Computed values

oxygen vacancy near the a-Y2O3/a-SiO2 interface, depth 5.3 Å in a-Y2O3 from interface 1, site with 3 Y bonds, Fermi level at the a-Y2O3 valence-band maximum, referenced to O2 molecules by hybrid DFT (HSE06) (remark: one site in one model; not checked against measurements) -> defect formation energy E_f for q = +1 2.18 eV, defect formation energy E_f for q = 0 6.25 eV
Al on Zr's site near the interface of amorphous ZrO2 on amorphous Al2O3, 4.7 Å into the amorphous ZrO2 from interface 1, at a site bonded to 6 O, Fermi level at the VBM of amorphous ZrO2, against fcc Al and hcp Zr by DFT (r2SCAN) (remark: one site in one model; not checked against measurements) -> defect formation energy E_f for q = -1 4.63 eV
Si substituting for Hf near the a-HfO2/a-InGaZn4O7 interface, 5.4 Å into the amorphous HfO2 from interface 1, at a site bonded to 7 O, Fermi level at the VBM of amorphous InGaZn4O7, against Si and hcp Hf by DFT (r2SCAN) (remark: one site in one model; not converged with the cell's size; not checked against measurements) -> defect formation energy E_f for q = 0 3.41 eV
V_Si near the interface of HfO2/SiO2 on Si(001), 7.2 Å deep on the Si side of interface 1, upper Si(001)/SiO2, 4-fold Si-bonded site, Fermi level at the valence-band maximum of Si, relative to Si by hybrid DFT (HSE06) (remark: one site in one model; not checked against measurements) -> defect formation energy E_f for q = -2 5.67 eV
O vacancy near the amorphous SiO2/β-Ga2O3(010) interface, 2.4 Å into the β-Ga2O3 from interface 1, at a site bonded to 4 Ga, Fermi level at the VBM of β-Ga2O3, against O2 molecules by hybrid DFT (HSE06) (remark: one site in one model; not checked against measurements) -> defect formation energy E_f for q = +2 -2.62 eV, defect formation energy E_f for q = +1 1.08 eV, defect formation energy E_f for q = 0 4.01 eV
HCO adsorbed on (211)-oriented iridium after prior adsorption of 1.6 C₅H₅ groups per nm², slab area 1.82 × 10⁻¹⁴ cm² per cell by rev-vdW-DF2 (remark: this method missed its lab check on clean surfaces) -> ΔE_f (vs. CH4(g), H2O(g), H2(g)) 0.69 eV
RhCl adsorbed on Rh(211) precovered with 15.0 O per nm², 1.07 nm² cell by RPBE//rev-vdW-DF2 (remark: the same calculation in rev-vdW-DF2 missed its lab check on clean surfaces; the surface itself rearranges; the layer rearranges into a higher form than its reference, and a lower one may exist; the search may have missed a lower arrangement of the layer) -> formation energy relative to Rh(s), HCl(g) and H2(g) 0.69 eV, shift in adsorption energy vs. the clean surface (positive if weaker) 1.45 eV
O vacancy near the interface of amorphous SiO2 on one-layer MoS2, 5.5 Å inside amorphous SiO2 from interface 2, site coordinated by 2 Si, Fermi level at the valence band maximum of single-layer MoS2, relative to O2 molecules by HISS (remark: one site in one model; not checked against measurements) -> defect formation energy E_f for q = +1 7.14 eV, defect formation energy E_f for q = 0 5.48 eV
interstitial Si near the interface of SiO2 on Si(001) (model 3), 1.0 Å into the amorphous SiO2 from interface 1, bonded to 3 O at charge +2, bonded to 1 H + 3 Si at charge 0, Fermi level at the VBM of Si, against Si by HISS (remark: one site in one model; the defect moves or rebonds away from this site; not checked against measurements) -> defect formation energy E_f for q = +1 2.22 eV
atomic H adsorbed on Al-terminated RuAl(100) precovered with 2.5 acac per nm², 1.61 nm² cell, acac: acetylacetonate by RPBE//rev-vdW-DF2 (remark: the same calculation in rev-vdW-DF2 missed its lab check on clean surfaces) -> H2(g)-referenced formation energy -0.27 eV
C interstitial near the nitrided SiO2/4H-SiC interface on the polar (0001) and (000-1) faces, 1.8 Å into the amorphous SiO2 from interface 1, the Si face, (0001), of 4H-SiC against nitrided SiO2, bonded to 1 C + 1 H at charge +2, bonded to 1 C + 2 Si at charge -2, Fermi level at the VBM of 4H-SiC, against graphite by DFT (r2SCAN) (remark: one site in one model; the defect moves or rebonds away from this site; not checked against measurements) -> defect formation energy E_f for q = +1 -0.04 eV, defect formation energy E_f for q = 0 0.01 eV
amorphous Ga-Zn-O (Ga:Zn = 1:1) containing one interstitial N2 molecule, void-adjacent site where it sits as molecular N2 in charge state 0, one N bonded to Zn at 2.33 Å and the other to no metal, E_F at the CBM, relative to N2 gas by HSE06 (relaxed in HSE06) (remark: a learned potential made the glass; not checked against measurements; without dispersion; one site in one model) -> E^f (q = 0) 1.17 eV
HCOO adsorbed on Mo(110) precovered with 2.3 (EtCp) per nm², 1.75 nm² cell by RPBE//rev-vdW-DF2 (remark: the same calculation in rev-vdW-DF2 missed its lab check on clean surfaces) -> ΔE_f (vs. H2O(g), CH4(g), H2(g)) 1.46 eV
an O vacancy near the interface of orthorhombic HfO2(100) on amorphous SiO2, 1.8 Å into the orthorhombic HfO2 from interface 2, at a site bonded to 3 Hf, Fermi level at the VBM of orthorhombic HfO2, against O2 molecules by hybrid DFT (HSE06) (remark: one site in one model; not checked against measurements) -> defect formation energy E_f for q = -2 16.86 eV
Ni(CH3)Cl* on Ni(111) by optB88-vdW//rev-vdW-DF2 (remark: the same calculation in rev-vdW-DF2 missed its lab check) -> formation energy relative to Ni(s), CH4(g), HCl(g) and H2(g) -0.18 eV
Cl on O's site in amorphous In-Ga-Zn oxide (In:Ga:Zn = 1:1:2), at an O site originally bonded to Ga at 1.90 Å, Zn at 2.08 Å, In at 2.09 Å, Zn at 2.25 Å, Fermi level at the conduction band minimum, against ½Cl2 and ½O2 by DFT (r2SCAN) (remark: a learned potential made the glass; not checked against measurements; one site in one model; a lower form exists; includes a lasting rearrangement of the glass) -> E^f (q = +1) 1.09 eV
CHOH(ad) on a Ru(10-15) slab preloaded with 1.8 acac ligands per nm², 1.69 nm² cell, acac: acetylacetonate by RPBE//rev-vdW-DF2 (remark: the same calculation in rev-vdW-DF2 missed its lab check on clean surfaces) -> ΔE_f (vs. CH4(g), H2O(g), H2(g)) 1.56 eV
surface-bound SiH2Br on (210)-oriented HfSi (silicon termination, axial lengths b < c < a) by RPBE//rev-vdW-DF2 (remark: the same calculation in rev-vdW-DF2 missed its lab check) -> ΔE_f (vs. SiH4(g), HBr(g), H2(g)) -1.37 eV
O interstitial (O_i) near the interface, o-Hf0.5Zr0.5O2(100) on a-SiO2, 4.8 Å into the amorphous SiO2 from interface 1, bonded to 2 Si at charge 0, bonded to 2 Si at charge -2, Fermi level at the VBM of orthorhombic Hf0.5Zr0.5O2, against O2 molecules by DFT (r2SCAN) (remark: one site in one model; the defect moves or rebonds away from this site; not checked against measurements) -> defect formation energy E_f for q = 0 1.78 eV
O interstitial near the Al2O3–Ge(001) interface, 6.3 Å into the amorphous Al2O3 from interface 2, the lower (001) face of Ge against Al2O3, bonded to 1 Al + 1 O at charge 0, Fermi level at the VBM of Ge, against O2 molecules by DFT (r2SCAN) (remark: one site in one model; not checked against measurements) -> defect formation energy E_f for q = 0 1.49 eV
interstitial O near the a-HfO2/a-InGa3Zn2O8 interface, 5.9 Å into the amorphous InGa3Zn2O8 from interface 1, bonded to 1 Ga + 1 O + 1 Zn at charge 0, bonded to 3 Ga at charge -2, Fermi level at the VBM of amorphous InGa3Zn2O8, against O2 molecules by hybrid DFT (HSE06) (remark: one site in one model; the defect moves or rebonds away from this site; its depth differs with its charge; not checked against measurements) -> defect formation energy E_f for q = -1 3.63 eV
Ge vacancy near the interface of pseudomorphic Si0.5Ge0.5 on Si(001), 2.1 Å into the Si0.5Ge0.5 from interface 1, at a site bonded to 4 Si, Fermi level at the VBM of Si0.5Ge0.5, against Ge by DFT (r2SCAN) (remark: one site in one model; a nearby site is lower; a lower state of another sort isn't counted; not checked against measurements) -> defect formation energy E_f for q = 0 3.47 eV, defect formation energy E_f for q = -1 3.62 eV
In substituting for Si near the a-SiO2/a-InGaZnO4 interface, 5.5 Å into the amorphous SiO2 from interface 1, at a site bonded to 4 O, Fermi level at the VBM of amorphous InGaZnO4, against tetragonal In and Si by hybrid DFT (HSE06) (remark: one site in one model; a hybrid's energy for a metal is a doubtful reference; not checked against measurements) -> defect formation energy E_f for q = +1 7.48 eV, defect formation energy E_f for q = 0 8.19 eV, defect formation energy E_f for q = -1 9.12 eV
AlHCl adsorbed on Al-terminated Ni2Al3(10-11) by rev-vdW-DF2 (remark: this method missed its lab check) -> ΔE_f vs. Al(s) and HCl(g) -2.05 eV
hafnium on the silicon site near the HfO2/silicon(001) interface, 8.1 Å into the Si from interface 2, the lower (001) face of Si against HfO2, at a site bonded to 4 Si, Fermi level at the VBM of Si, against hcp Hf and Si by HISS (remark: one site in one model; includes a wider rearrangement of the stack; its depth differs with its charge; a hybrid's energy for a metal is a doubtful reference; not checked against measurements) -> defect formation energy E_f for q = +2 2.72 eV, defect formation energy E_f for q = +1 3.03 eV
Sn substituting for In near the a-Al2O3/a-In3GaZn2O8 interface, 2.4 Å into the amorphous In3GaZn2O8 from interface 1, at a site bonded to 5 O, Fermi level at the VBM of amorphous In3GaZn2O8, against grey Sn and tetragonal In by hybrid DFT (HSE06) (remark: one site in one model; a hybrid's energy for a metal is a doubtful reference; not checked against measurements) -> defect formation energy E_f for q = +1 -2.25 eV
SiHCl2 adsorbed on Si-terminated NbSi2(10-12) precovered with 7.8 CH3O per nm², 1.53 nm² cell by optB88-vdW//rev-vdW-DF2 (remark: the same calculation in rev-vdW-DF2 missed its lab check on clean surfaces; the surface itself rearranges) -> ΔE_f (vs. HCl(g), SiH4(g), H2(g)) -1.14 eV, shift in adsorption energy vs. the clean surface (positive if weaker) 1.37 eV
Ti(N(CH3)2)2Cl adsorbed on Al-terminated Al3Ti(110) precovered with 8.6 C per nm², slab area 1.4 × 10⁻¹⁴ cm² per cell by optB88-vdW//rev-vdW-DF2 (remark: the same calculation in rev-vdW-DF2 missed its lab check on clean surfaces; the surface itself rearranges; the layer rearranges into a higher form than its reference, and a lower one may exist; an adsorbed state may be short-lived; the layer has a lower arrangement that the search missed; may include a further rebuilding of the surface) -> formation energy referenced to solid Ti and gas-phase CH4, NH3, HCl and H2 -2.38 eV, shift in adsorption energy vs. the clean surface (positive if weaker) -1.53 eV
missing Si atom near the interface of pseudomorphic Si on Si0.75Ge0.25(001), 2.0 Å into the Si from interface 1, at a site bonded to 4 Si, Fermi level at the VBM of Si0.75Ge0.25, against Si by HISS (remark: one site in one model; not checked against measurements) -> defect formation energy E_f for q = -2 6.50 eV
SiH3SiH2 adsorbed on Si-terminated CoSi2(111) precovered with 1.8 PF3 per nm², 1.12 nm² cell by optB88-vdW//rev-vdW-DF2 (remark: the same calculation in rev-vdW-DF2 missed its lab check on clean surfaces; an adsorbed state may be short-lived) -> energy of formation from SiH4(g) and H2(g) -0.77 eV
interstitial Cl in amorphous InGaZnO4 of low density (5.24 g/cm³), at a site where it rests at charge -1 as a chloride ion, with Cl bonded to Zn at 2.39 Å, In at 2.79 Å, Fermi level at the conduction band minimum, against ½Cl2 by DD-PBE0 (remark: a learned potential made the glass; not checked against measurements; one site in one model) -> E^f (q = -1) -2.06 eV
a Si vacancy near the interface of HfO2/SiO2 on Si0.5Ge0.5(001) strained to Si, 7.4 Å into the Si0.5Ge0.5 from interface 1, the upper (001) face of Si0.5Ge0.5 against SiO2, at a site bonded to 4 Si, Fermi level at the VBM of Si0.5Ge0.5, against Si by HISS (remark: one site in one model; the defect moves or rebonds away from this site; its rebonding leaves an atom further out short of a bond; not converged with the cell's size; not checked against measurements) -> defect formation energy E_f for q = +1 3.32 eV